compound & symmetry & method & calculated E$_g$^dir [eV] \\
\hline
Al2SSe2 & Cc & optB88-vdW & 2.596 \\